According to r2SCAN+rVV10, Sb-121 Moessbauer spectrometry of CeSb2 in Cmce, no. 64 has an average Mössbauer isomer shift (IS) referenced to InSb of -0.47 mm/s. At the r²SCAN level, Sb-121 Moessbauer spectrometry of Ca2Pt4AgSb3 in P-4m2, no. 115 shows an average Mössbauer isomer shift (IS) referenced to InSb of 1.86 mm/s. At the r²SCAN level, Sb-121 Moessbauer spectrometry of KSbF5 in Cm, no. 8 shows an average Mössbauer isomer shift (IS) referenced to InSb of 3.08 mm/s. At the r2SCAN+rVV10 level, Sb-121 Moessbauer spectrometry of InSb2Se4Br in C2/m, no. 12 shows an average Mössbauer isomer shift (IS) referenced to InSb of -6.07 mm/s.